Computed values

Q: What does r2SCAN+rVV10, harmonic give for GaNaTe2 in I4/mcm?
A: The one-dimensional root-mean-square displacement of tellurium at 298 K from dispersion-corrected r2SCAN is 0.1271 Å.

Q: What does r2SCAN+rVV10, harmonic give for Ag4BaTe3 in P4/mmm?
A: The one-dimensional root-mean-square displacement of tellurium at 298 K from dispersion-corrected r2SCAN is 0.1588 Å.

Task: estimate the r2SCAN+rVV10, harmonic result for Sc3SbTe2 in Immm.
Answer: one-dimensional root-mean-square displacement of tellurium at 298 K from dispersion-corrected r2SCAN 0.092 Å

Q: What does r2SCAN+rVV10, harmonic give for ordered ZnTe0.2Se0.8 in I-4m2?
A: The one-dimensional root-mean-square displacement of tellurium at 298 K from dispersion-corrected r2SCAN is 0.0999 Å.